First-principles data

Compound & Space group & Case & Functional & Remark & Result \\
\hline
tetragonal SrTiO3 & I4/mcm & Co on Ti's site, charge -2, spin 3/2, about Ci symmetry, nucleus: O with 1 Ti at 1.81 Å, 1 Co at 2.05 Å and 4 Sr at 2.70 to 2.79 Å, 2.05 Å from the atom with the most spin, mean of 6 alike & HSE06 & some of the distortion may be the host's own & ¹⁷O A$_{iso}$ -15.9 MHz; ¹⁷O dipolar hyperfine coupling T (A∥ = a$_{iso}$ + 2T) -2.10 MHz; ¹⁷O quadrupole coupling constant -0.66 MHz; EFG asymmetry parameter η 0.36; atomic spin population (Voronoi partitioning) 0.036 electrons; s-orbital spin population in the atom's PAW sphere 0.005 electrons \\
bare AlN(10-10) & - & surface N atom (bonded to H and 3 Al; level with the adsorbate-free surface's top heavy atom) beside the adsorbed product of the step N2H4 → NHNH2* + H* (N2H4 dissociates at a bond to H), coverage 1.08 per nm² & r2SCAN+rVV10 & the product may have lower forms & N–H bond length 1.02 Å; minimum N–Al bond length 1.88 Å; longest N–Al bond 1.92 Å \\
orthorhombic-phase (100) Hf$_{0.5}$Zr$_{0.5}$O$_2$ on top of a-SiO$_2$ & - & Hf atom (bonded to 6 O at 1.96 to 2.82 Å and 1 H at 1.98 Å; bonded to the added H; 1.3 Å into the orthorhombic Hf0.5Zr0.5O2 from the interface) at an O vacancy with added H (charge +1; 0.4 Å into the orthorhombic Hf0.5Zr0.5O2 from the interface) in a stack & HSE06 ΔSCF & atoms' shifts narrowly missed their lab check; one small model of the interface; the alloy is an ordered stand-in; includes a wider rearrangement of the stack; the frozen core made Hf's shifts 21% too large in test molecules & ΔBE Hf 4f vs. the mean reference line in pristine orthorhombic Hf$_{0.5}$Zr$_{0.5}$O$_2$ -0.03 eV \\
H$_2$S oxidative addition at the (acac)Rh fragment to form (acac)RhH(SH) in the gas phase & - & acac: acetylacetonate & PW6B95-D3(BJ)//ωB97X-D3(BJ) & the same calculation in ωB97M-V missed its lab check on activation energies; a ground state's spin is unsure; part of the path wasn't followed, so the barrier may be higher & ΔH‡ at 298 K, triplet, vs. separated reactants -71.8 kJ/mol \\
GaP & - & pair made of a cadmium substitutional on gallium and a phosphorus vacancy defect, charge +1, spin 1/2, about Cs symmetry, nucleus: P with 4 Ga at 2.36 to 2.37 Å, 5.8 Å from the atom with the most spin, mean of 2 alike & r2SCAN on HSE06 geometries & this charge is never the stable one & atomic spin population (Voronoi partitioning) 0.006 electrons \\
V_O near the interfaces of a Hf$_{0.5}$Zr$_{0.5}$O$_2$/SiO$_2$ bilayer on Si(001) & - & 0.1 Å into the amorphous SiO2 from interface 2, the first interface of SiO2 with Hf0.5Zr0.5O2, at a site bonded to 1 Hf + 1 Si + 1 Zr & HSE06 & one site in one model & integrated spin density in charge state +1 1 μB; shortest interatomic distance across the vacant site, Si-Hf, for charge state q = +1 3.64 Å; largest local magnetic moment by Hirshfeld analysis, on Zr, charge state +1 0.45 μB \\
the reactant complex of the gas-phase ligand exchange AlF3 + GeH4 → AlHF2 + GeH3F & - & singlet & PW6B95-D3(BJ)//ωB97X-D3(BJ) & not checked against measurements & ΔH(298 K) relative to separated reactants -35.7 kJ/mol \\
bare monoclinic ZrO2(-111) & - & surface Zr atom (bonded to 6 O, and to C of the adsorbate; 1.4 Å below the adsorbate-free surface's top heavy atom) beside intact adsorbed GaMe3, coverage 0.75 per nm² & r2SCAN ΔSCF on r2SCAN+rVV10 geometries & its lab check passed, but had no case like this; its calibration, in a metal, may not carry over; less sure for a transition metal in a compound & binding energy E$_b$ of the zirconium 3d5/2 level with respect to the vacuum level of the surface without adsorbates (calibrated to one measured line) 186.92 eV \\
NbN & P-6m2, No. 187 & oxygen interstitial, P_O$_2$ = 1 bar, solid solution only, compounds not considered & RPBE on rescaled r2SCAN geometries & not checked against measurements & log10 of the oxygen solubility (atoms per host atom) at 100 °C -15.1; log10 of the oxygen solubility (atoms per host atom) at 400 °C -10.7; log10 of the oxygen solubility (atoms per host atom) at 800 °C -8.7 \\
bare hexagonal La$_2$O$_3$(0001) & - & etch step Br2(g) → Br and Br, at the surface (Br2 breaking its Br-Br bond), 1.20 nm² surface cell & r2SCAN+rVV10 & - & pre-reaction highest occupied energy level of the slab with respect to vacuum -5.80 eV; lowest unoccupied orbital energy of the initial slab on the absolute vacuum scale -1.34 eV; μ$_⊥$(products adsorbed) − μ$_⊥$(initial surface) per cell, positive toward the vacuum -0.45 e Å \\
β-phase Si$_3$N$_4$(0001) at coverages of 6.0 NH$_2$ nm⁻² and 6.0 NH nm⁻² & - & reaction N-SiH(NMe2)2* + NH3 + NH3 → N-SiH(NH2)(NMe2)* + HNMe2 + NH3 (co-reactant's ligand exchange; following N-H* + SiH(NMe2)3 → N-SiH(NMe2)2* + HNMe2; the grafted Si is bonded to one NH of the surface), 1.50 nm² supercell & HSE06-D3(BJ)//r2SCAN+rVV10 with a ωB97M-V cluster correction & not checked against measurements & energy of co-adsorbing both molecules before reaction, negative if bound -0.66 eV; reaction energy from separated reactants to separated products 0.27 eV; reaction energy from isolated reactants to adsorbed products (before desorption) -0.43 eV; desorption energy of the two gas-phase products 0.70 eV \\
Sb$_2$Te$_3$ & - & lattice Te atom given an initial recoil energy, tetradymite-type (R-3m), 3-fold Sb coordination of the PKA, 140 atoms, 0 K, r2SCAN+rVV10 lattice constants, PKA direction [0.09 0.91 -1 0.08] in four-index hexagonal notation, 16° from the nearest PKA→neighbour bond vector, passing 0.8 Å from the Sb atom 2.9 Å along its path, one run with E$_{PKA}$ = 17.2 eV & RPBE on r2SCAN geometries & not checked against measurements & max. PE over trajectory frames (perfect lattice taken as zero) 10.13 eV \\
polar orthorhombic (Pca21) ZrO2 with N on 1.56% of the anion sites and H on 1.56% of the anion sites & - & stress-free, Zr32O62NH cell, uniform polarization reversal with the polar and spacer layers swapping roles & HSE06 on r2SCAN+rVV10 geometries & not checked against measurements & polarisation switching barrier 47.1 meV per formula unit \\
homogeneous gas-phase protolytic reaction between SiH(CH$_3$)$_3$ and PH$_3$ producing CH$_3$SiH(CH$_3$)PH$_2$ and CH$_4$ & - & - & PW6B95-D3(BJ)//ωB97X-D3(BJ) & - & enthalpy change of the reaction at 298 K -25.2 kJ/mol \\
Sc-V co-doped m-Hf$_{0.5}$Zr$_{0.5}$O$_2$ (P21/c), 9.38 cat% Sc and 9.38 cat% V & - & 0 GPa, Hf$_{13}$Zr$_{13}$Sc$_3$V$_3$O$_{64}$ quasirandom supercell, single configuration & r2SCAN+rVV10 & not checked against measurements & tr(ε$_∞$)/3 5.03 \\
*SiI$_3$N(CH$_3$)$_2$ → *SiI$_2$N(CH$_3$)$_2$ + *I on Mo$_5$Si$_3$(110) (Si-terminated) & - & - & optB88-vdW//rev-vdW-DF2 & not checked against measurements & energy change of the surface reaction, each species adsorbed on its own -1.88 eV \\